Simulation summary

Compound & Space group & System & Theory & Remark & Result \\
\hline
amorphous SiO$_2$ with a monoclinic HfO$_2$(001) overlayer & - & O vacancy with added 2 H (charge +4; 1.6 Å into the monoclinic HfO2 from the interface; nearest its centre are O at 2.1 Å, Hf at 2.1 Å and O at 2.2 Å) in a stack & PBEsol on HSE06 geometries & atoms' shifts narrowly missed their lab check; one small model of the interface; the passivant doesn't stay bonded at the defect & defect-induced initial-state O 1s core-level shift for one atom 2.1 Å from the defect center 2.60 eV; defect-induced initial-state Hf 4f core-level shift for one atom 2.1 Å from the defect center 1.51 eV; defect-induced initial-state O 1s core-level shift for one atom 2.2 Å from the defect center 1.09 eV; defect-induced initial-state O 1s core-level shift for one atom 2.5 Å from the defect center 2.54 eV; defect-induced initial-state O 1s core-level shift for one atom 2.7 Å from the defect center 1.07 eV; defect-induced initial-state Hf 4f core-level shift for one atom 2.7 Å from the defect center 1.38 eV \\
complex of RhH(CH$_2$CHCH$_2$)$_2$ with CH$_2$CHCH$_2$SiH$_2$SiH$_3$ formed when Rh(CH$_2$CHCH$_2$)$_3$ and Si$_2$H$_6$ exchange ligands in the gas phase & - & multiplicity = 1 & PW6B95-D3(BJ)//ωB97X-D3(BJ) & not checked against measurements & enthalpy at 298 K with respect to the infinitely separated reactants -21.0 kJ mol⁻¹ \\
gallium zinc oxide (amorphous, 1 Ga per 2 Zn) & - & Ga atom (bonded to 4 O; 3.89 Å from the defect) at interstitial H (charge -1; as H on metal; nearest metals Zn at 1.6 Å, Zn at 1.7 Å, Zn at 2.9 Å, Ga at 3.0 Å and Zn at 3.2 Å) & r²SCAN & not checked against measurements; a learned potential made the glass; usually not the lowest form at this charge; without the cell's charged background, about 0.2 eV higher per unit of positive charge; with the core hole its sign may differ & Ga 1s BE shift (initial state only) vs. mean Ga BE of the defect-free film -0.11 eV; initial-state Ga 1s core-level shift (CLS) from the same atom's binding energy in the pristine structure 0.01 eV \\
sapphire (Al$_2$O$_3$) & - & Va$_\text{O}$-mediated Cl$_\text{O}$ diffusion, path: the lowest for long-range travel, charge +3 & r²SCAN & a rival form or path lies close; the pair may not be bound; not checked against measurements & volume of migration, defined as +∂E$_m$/∂p 4.5 Å3; ∂E$_m$/∂ε$_{biax}$ in the (001) plane, tensile strain positive -294 meV/%; minimum strain derivative of the migration barrier over orientations, uniaxial stress along [100] (tensile strain positive) -112 meV/%; maximum strain derivative of the migration barrier over orientations, uniaxial stress along [100] (tensile strain positive) -92 meV/% \\
reaction Ru(cyclo[CCHCHCHCH])(Cp)* → Ru(Cp)* + cyclo[CCHCHCHCH]* on Al-terminated RuAl(100) & - & - & harmonic transition-state theory on optB88-vdW//rev-vdW-DF2 & the same calculation in rev-vdW-DF2 missed its lab check on barriers & 200 °C forward rate constant, log10(k/s⁻¹) 6.6; 300 °C forward rate constant, log10(k/s⁻¹) 7.7; 400 °C forward rate constant, log10(k/s⁻¹) 8.5; log10 of the reverse rate constant in s⁻¹ at 300 °C, per site at unit coverages 6.7 \\
diamond-cubic Ge & Fd-3m & interstitial Ti, in the lowest form on its migration path & r²SCAN & this method missed its lab check & charge-state +1 relaxation volume, Fermi level pinned to the valence band edge 14.4 Å3; Ω$_{rel}$ for q = +1 with E$_F$ at the conduction-band minimum 21.9 Å3 \\
amorphous multicomponent oxide with In, Ga and Zn cations in a mole ratio of 2:1:1 & - & O atom (bonded to 3 In; 1.61 Å from the defect) at interstitial H (charge -1; as a hydroxyl; nearest metals In at 2.8 Å, In at 2.8 Å, In at 2.9 Å, In at 3.0 Å and In at 3.1 Å) & HSE06 on r2SCAN geometries & such values missed their lab check; a learned potential made the glass; it may ionize in a larger cell; metals trap two of the electrons, and in HSE06 such forms are almost never as stable as charge +1; includes a lasting rearrangement of the glass; the sign means little, as η is near 1 & NQCC C_Q for ¹⁷O -2.82 MHz \\
gaseous Mo(C2H4)(CO)3 & - & name: tricarbonyl(ethylene)molybdenum & binary-encounter-Bethe (BEB) theory on Hartree-Fock orbitals with an ωB97M-V threshold & not checked against measurements; Hartree-Fock's electronic state may differ from DFT's & Maxwellian electron-impact ionization rate coefficient at T$_e$ = 2 eV 9.8e-16 m³/s; Maxwellian electron-impact ionization rate coefficient at T$_e$ = 3 eV 5.5e-15 m³/s; Maxwellian electron-impact ionization rate coefficient at T$_e$ = 5 eV 2.8e-14 m³/s; Maxwellian electron-impact ionization rate coefficient at T$_e$ = 10 eV 1.3e-13 m³/s \\
(110) NiAl with 4.3 Br nm⁻² on its terrace & - & etch step *AlBr + *Br → AlBr2(g) (the Al is an adatom, and takes Br from the terrace), 0.92 nm² supercell & r2SCAN+rVV10 & not checked against measurements & reaction energy to the adsorbed products, before desorption -0.22 eV; energy of reaction forming the adsorbed product, lowest-energy structure found -0.34 eV \\
amorphous InGaZnO$_4$ with a low mass density of 5.53 g cm⁻³ & - & Ga atom (bonded to 4 O at 1.82 to 1.87 Å), quenched sample no. 5, free of defects & r²SCAN & such values missed their lab check; a learned potential made the glass & C_Q(⁷¹Ga) 17.9 MHz; EFG tensor asymmetry 0.78 \\
SiI* on Si-precovered Mo(110), 16.9 Si nm⁻² & - & supercell area of 1.12 nm² & optB88-vdW//rev-vdW-DF2 & the same calculation in rev-vdW-DF2 missed its lab check on clean surfaces; the surface itself rearranges & E$_f$ [SiH$_4$(g)/HI(g)/H$_2$(g) reference] -1.19 eV; change in E$_{ads}$ with respect to the pristine surface (positive = less strongly bound) 1.26 eV \\
HfZrO$_4$ & No. 65 & point defect H$_\text{i}$ & HSE & - & nearest-neighbour distance d$_{NN}$ of H (neighbour: O), charge +1 0.98 Å; nearest-neighbour distance d$_{NN}$ of H (neighbour: Hf), charge -1 1.93 Å \\
gas-phase dissociation V(OMe)⁺ → V⁺ + OCH3 & - & - & ωB97M-V//ωB97X-D3(BJ) & not checked against measurements; unsure, as CCSD(T) disagrees & dissociation energy (T = 0 K) 3.92 eV \\
α-cristobalite SiO$_2$(101) with an initial single-silanol density of 4.9 nm⁻², following HF adsorption at 3.7 nm⁻² & - & reaction HF(g) → HF(surface, split or whole), 1.63 nm² supercell & rev-vdW-DF2//r2SCAN+rVV10 & not checked against measurements & ΔE$_r$ averaged over coverage from 0 to this value -0.86 eV; mean reaction energy between 2.5 nm⁻² and this coverage -0.59 eV \\
Au adatom on a free-standing 1T-ZrS$_2$ monolayer containing a single top-layer S vacancy & - & at the site where it settles coming from above, 47 atoms per repeat unit of the sheet & HSE06+rVV10 on r2SCAN+rVV10 geometries & the spin state depends on the k-mesh & HOMO energy referenced to vacuum at the atom-bearing face -5.24 eV; bottom empty electronic level, measured from the vacuum level on the side where the atom sits -4.95 eV \\
Rh_4 adsorbed on O-for-N substituted TiN(111) (the next N layer fully replaced by O) & - & most stable three-dimensional or standing geometry & r2SCAN+rVV10 & an idealized termination & r$_{min}$(Rh-Rh) within the cluster 2.40 Å; nearest-neighbor distance to a surface O atom 2.08 Å; q$_B$(cluster) 0.89 e; Hirshfeld net spin population N↑ − N↓ of the cluster 1.1 μ_B; metal–support adhesion energy of the whole cluster, with the free cluster held in its adsorbed shape (positive if bound) 3.41 eV \\